DFT results

r²SCAN predicts that EuMn2AsN (Cmcm) has a shear modulus of 57 GPa and a Young's modulus of 137 GPa.
GGA-PBEsol gives Ti21N23 (P4/mmm) a formation energy of -1.81 eV per atom.
r2SCAN+rVV10 gives the (001) Sr4As2O surface (I4/mmm) an ionization potential of 3.24 eV.
r²SCAN predicts that HfBi (P4/nmm) has a volume of 28.3 Å³ per atom.